Calculated properties

Calculations on the (100) surface of tetragonal WO3 in P4/ncc (13.1 Å film) with r²SCAN+rVV10 yield an ionization energy of 9.0 eV.

Calculations on the (010) surface of CdZnO2 in Pmc21 (12.0 Å film) with DFT (LDA) yield an ionization energy of 6.0 eV.

Calculations on a sheet of BiPTa2O4S4 in Cm (1 layer) with rev-vdW-DF2 (remark: doubtful) yield an ionization energy of 6.6 eV.

With DFT-PBE, we obtain for a sheet of HfPt2S6 in C2/m (1 layer) an ionization energy of 6.2 eV.